Formula; Case; Functional; Remark; Result
the reaction CH3* → CH2* + H* on Mo(111); -; RPBE//rev-vdW-DF2; -; activation energy (Ea) relative to the adsorbed reactant state 0.77 eV
elementary step SiF2* + * → SiF* + F* on C54-TiSi2(111) with Si termination; -; optB88-vdW//rev-vdW-DF2; "the same calculation in rev-vdW-DF2 missed its lab check; the surface itself rearranges"; "activation energy (Ea) relative to the adsorbed reactant state 0.92 eV; apparent activation energy relative to the gas-phase reactant -0.69 eV"
elementary step cyclo[CH2CH2CH2CH2CH2]* → cyclo[CH2CH2CH2CH2CH]* + H* on the Ir(211) surface; -; rev-vdW-DF2; this method missed its lab check; "activation energy (Ea) relative to the adsorbed reactant state 0.31 eV; apparent activation energy relative to the gas-phase reactant -0.43 eV"
cyclo[CH2CH2CH2CH2CH]* → cyclo[CH2CH2CH2CHCH]* + H* on Si-terminated IrSi(011) (b < a < c); -; optB88-vdW//rev-vdW-DF2; the same calculation in rev-vdW-DF2 missed its lab check; activation energy (Ea) relative to the adsorbed reactant state 1.05 eV
elementary step RuCl4* + * → RuCl3* + Cl* on Ru(0001); -; rev-vdW-DF2; "this method missed its lab check; it probably has a faster way to split; further bonds break past the saddle"; "activation energy (Ea) relative to the adsorbed reactant state 0.25 eV; apparent activation energy relative to the gas-phase reactant -5.91 eV"
reaction Cu(dmap)2* → Cu(dmap)* + dmap* on Al-terminated θ-CuAl2(001) precovered with 3.8 CH3 per nm²; 1.83 nm² cell, dmap: 1-dimethylamino-2-propoxide; RPBE//rev-vdW-DF2; "the surface itself rearranges; the layer rearranges into a higher form than its reference, and a lower one may exist; the saddle has no imaginary mode on a rigid slab; the search may have missed a lower arrangement of the layer"; activation energy (Ea) relative to the adsorbed reactant state 0.03 eV
AlCl3F* → AlCl3* + F* on the Al-terminated Al3Ti(110) surface; -; r2SCAN+rVV10//rev-vdW-DF2; the same calculation in rev-vdW-DF2 missed its lab check; activation energy (Ea) relative to the adsorbed reactant state 0.31 eV
elementary step CH2* + * → CH* + H* on Rh(111); -; rev-vdW-DF2; this method missed its lab check; activation energy (Ea) relative to the adsorbed reactant state 0.05 eV
the reaction PF3* → PF2* + F* on Si-terminated NiSi2(111); -; optB88-vdW//rev-vdW-DF2; the same calculation in rev-vdW-DF2 missed its lab check; "activation energy (Ea) relative to the adsorbed reactant state 0.77 eV; apparent activation energy relative to the gas-phase reactant 0.40 eV"
surface reaction SiH3SiHSiH3_ads → SiH3SiH_ads + SiH3_ads at the Co/Si-terminated (100) surface of CoSi; -; rev-vdW-DF2; this method missed its lab check; activation energy (Ea) relative to the adsorbed reactant state 0.96 eV
dissociation of adsorbed HI into adsorbed H and I on Al/Rh-terminated RhAl(110); -; optB88-vdW//rev-vdW-DF2; "the same calculation in rev-vdW-DF2 missed its lab check; the saddle is mainly another motion than the bond's breaking"; "activation energy (Ea) relative to the adsorbed reactant state 0.01 eV; apparent activation energy relative to the gas-phase reactant -0.62 eV"
the reaction Ta((CH3)3CN)(CH3NCH2)(N(CH3)2)2* → Ta((CH3)3CN)(N(CH3)2)2* + CH3NCH2* on N-terminated ε-TaN(10-11); -; r2SCAN+rVV10//rev-vdW-DF2; the same calculation in rev-vdW-DF2 missed its lab check; activation energy (Ea) relative to the adsorbed reactant state 0.29 eV